Calculated properties

Calculations on SiH$_{4}$ (I-43m) with r2SCAN+D4 yield an enthalpy of formation of 0.0 eV/atom.